Computed values

Q: What does r²SCAN give for Hf substituting for Ga (site 2 of 2) in γ-GaSe [R3m] (1 in 14) (remark: doubtful: it includes the strain energy of another functional's geometry)?
A: The substitution energy is 1.06 eV.

Q: What does r2SCAN+rVV10 give for Nb2NiSi2 [No. 12]?
A: The density of states within about 0.4 eV of the Fermi level is 0.313 states/eV per atom.

Task: estimate the DD-PBE0 result for a Si substitutional on N (site 3 of 7) in N7Sc4Y3 [No. 44] (1 in 14) (remark: doubtful: the moment doesn't fit the electron count, so bands are partly filled on this k-mesh).
Answer: calculated gap between filled and empty levels 0.000 eV, net spin moment of the cell 0.748 μB and largest spin moment on one atom 0.135 μB

Q: What does r²SCAN give for ordered Rb2S0.5Se0.5 [No. 123]?
A: The volume is 41.2 Å³ per atom.

Task: estimate the r²SCAN result for Sn substituting for In in MgAuIn [F-43m] (1 in 16) (remark: doubtful).
Answer: substitution energy -0.10 eV

Task: estimate the r2SCAN+D3(BJ)-ATM result for Cu substituting for Zn (site 1 of 3) in Cd5Zn3Se6Te2 [R3m] (1 in 9) (remark: doubtful: it includes the strain energy of another functional's geometry).
Answer: substitution energy 1.42 eV

Q: What does HSE give for a neutral missing Al atom in AlAu6Y [No. 12] (32-atom cell, from the pure elements) (remark: doubtful: it includes the strain energy of another functional's geometry)?
A: The formation energy is 1.52 eV.

Task: estimate the GGA-PBEsol result for a neutral missing C atom in CCa2GaNi2 [No. 71] (24-atom cell).
Answer: density of states within about 0.4 eV of the Fermi level 0.484 states/eV per atom

Task: estimate the LDA result for a neutral missing Sb atom (8-fold site) in CuSb3Zr2 [No. 115] (24-atom cell).
Answer: density of states within about 0.4 eV of the Fermi level 0.631 states/eV per atom

Q: What does HSE give for β-YF3-type ytterbium trifluoride (remark: doubtful; 4f levels left out)?
A: The calculated widest gap near the Fermi level is 9.976 eV.

Q: What does r²SCAN give for AgCu12Ge2Ni [No. 44]?
A: The volume is 12.2 Å³ per atom.

Q: What does HSE give for the (010) facet of Cd3Cl2O2 [No. 14] (10.1 Å film)?
A: The calculated band gap is 2.73 eV.

Q: What does BEEF-vdW give for BiSe5Y6 [No. 12]?
A: The density of states within about 0.4 eV of the Fermi level is 0.483 states/eV per atom.

Q: What does GGA-PBEsol give for the (11-20) facet of Ga2HfPt4Y [No. 187] (10.7 Å film)?
A: The work function is 4.35 eV.

Q: What does rVV10 give for a Sb substitutional on Pd in BaCl4Pd [No. 60] (1 in 4)?
A: The net spin moment of the cell is 1.006 μB and the largest spin moment on one atom is 0.605 μB.

Q: What does HSE give for a (110)-oriented slab of ruthenium diboride (RuB2) (about 7 Å thick, with C for the outermost B)?
A: The density of states within about 0.2 eV of the Fermi level is 0.199 states/eV per atom.

Task: estimate the HSE result for Al substituting for Si in a sheet of InSiTe3 (1 in 6).
Answer: calculated widest gap near the Fermi level 1.471 eV and calculated gap between filled and empty levels 0.000 eV

Q: What does MACE-MPA-0 (machine-learned potential) give for Hf3OZr [No. 221]?
A: The formation energy is -1.11 eV per atom.

Q: What does r²SCAN give for Ge6S3Se2SnTe2 [No. 44]?
A: The volume is 24.6 Å³ per atom.

Q: What does HSE give for the neutral O interstitial in Al3CuRu2 [No. 123] (24-atom cell) (remark: doubtful)?
A: The density of states within about 0.4 eV of the Fermi level is 0.192 states/eV per atom.

Q: What does r²SCAN give for CoFeMo5 [No. 38]?
A: The magnetic moment is 0.74 μB per atom.

Task: estimate the MACE-MPA-0 (machine-learned potential) result for a neutral Cr-on-Ru antisite (site 1 of 5) in CrRu5 [Cm] (36-atom cell, Cr-rich).
Answer: formation energy 0.17 eV

Q: What does r²SCAN give for the (110) facet of Bi2CaO4 [No. 43] (8.2 Å film)?
A: The ionization energy is 4.08 eV.

Task: estimate the HSE result for neutral antisite Nb on the Ta sublattice (site 1 of 3) in Nb5Ta6 [No. 12] (33-atom cell, Ta-rich) (remark: doubtful: it includes the strain energy of another functional's geometry).
Answer: formation energy 0.01 eV

Task: estimate the optB88-vdW result for a sheet of Pb2CdO2Cl2 [C2/m] (1 layer).
Answer: ionization energy 6.09 eV

Q: What does BEEF-vdW give for a Re substitutional on Nb in 1T-niobium diselenide (1 in 9) (remark: doubtful: it includes the strain energy of another functional's geometry)?
A: The substitution energy is 1.42 eV.

Task: estimate the r²SCAN result for the neutral H interstitial in Sc3Se2Si [No. 15] (36-atom cell, from the pure elements).
Answer: formation energy 0.43 eV

Task: estimate the PET-OMAD-S (machine-learned potential) result for Mo2Nb3W [No. 74].
Answer: formation energy -0.08 eV per atom

Task: estimate the DD-RSH-CAM result for a Sb substitutional on Ni in H2NiC2N4 [No. 58] (1 in 4).
Answer: calculated gap between filled and empty levels 1.927 eV, net spin moment of the cell 5 μB and largest spin moment on one atom 1.832 μB

Task: estimate the GGA-PBEsol result for a Cu substitutional on Mn in manganese aluminum (MnAl) [No. 221] (1 in 16).
Answer: density of states within about 0.4 eV of the Fermi level 0.951 states/eV per atom, spin polarisation near the Fermi level -69.64 %, net spin moment of the cell 27.02 μB and largest spin moment on one atom 2.224 μB

Q: What does r2SCAN-L give for a Li substitutional on Pd in Pd2Ti [No. 139] (1 in 18)?
A: The density of states within about 0.4 eV of the Fermi level is 0.619 states/eV per atom.

Q: What does PBEsol+DMFT give for a neutral missing P atom in Ni6P2Sr [No. 123] (36-atom cell)?
A: The largest lasting moment of a d shell in the paramagnet is 0.429 μB and the largest instantaneous moment of a d shell is 1.042 μB.